Simulation summary

[HSE06 (partly with r2SCAN force constants) + T-matrix] 4H-silicon carbide, Ir_{C}, 4H phase, k site of the C sublattice, net charge -1, with off-center relaxation of Ir (remark: not checked against measurements; the defect's scattering is probably a little low; a charged defect's resonance can depend on the cell's size; from a small supercell, whose images affect the defect strongly): f_res,min from the phonon scattering phase shifts, sharp or broad resonance = 3.5 THz